Formula & Case & Method & Remark & Adsorption energy, with more negative values meaning stronger binding [eV] & Change in E$_{ads}$ with respect to the pristine surface (positive = less strongly bound) [eV] \\
\hline
NiCp(NO) adsorbed on Si-terminated NiSi2(111) precovered with 5.2 CH3 per nm² & supercell area of 1.15 nm² & r2SCAN+rVV10//rev-vdW-DF2 & the same calculation in rev-vdW-DF2 missed its lab check on clean surfaces & -1.33 & 0.50 \\